HSE06 hybrid DFT run on HoO4P (110) (I4_1/amd, no. 141), film thickness 7.3 Å finished: calculated band gap = 4.68 eV
HSE06 hybrid DFT run on Pd7InGe2 (I4/mmm), (100) surface, 8.0 Å film finished: calculated band gap = 0.00 eV
vdW-DF2 run on CsSrSbBr6 (P312), (11-20) surface, 15.2 Å film (remark: doubtful: the cells may differ in a second way, such as a distortion that only some of them made, so their differences needn't come from the stated change) finished: calculated band gap = 2.72 eV
HISS run on PbTe, thin film exposing the (11-20) face, ~11 Å thick, outermost Pb replaced by Ge finished: calculated band gap = 0.44 eV